W-Mo-Co compound WMoCo6 (P-6m2), pressure: 2.5 GPa | PBE | density of electronic states g(E) within roughly 0.2 eV on either side of the Fermi level 0.700 states/eV per atom | spin polarization around the Fermi energy -6.70 % | largest local magnetic moment (spin contribution) 0.321 Bohr magnetons